Computed values

Mo(110) slab with a p(2×1) array of O adatoms in threefold-coordinated hollows (½ monolayer), surface O atom (bonded to 3 Mo, and to Mo of the adsorbate; 0.1 Å above the adsorbate-free surface's top heavy atom) beside intact adsorbed MoO2Cl2, θ = 0.89 nm⁻²
functional: r2SCAN+rVV10
remark: partly dissociated, with a bond stretched by over 18%
shortest O–Mo bond length: 2.08 Å
largest bonded O–Mo distance: 2.15 Å
distance from surface O to the bonded Mo atom of the adsorbate: 2.10 Å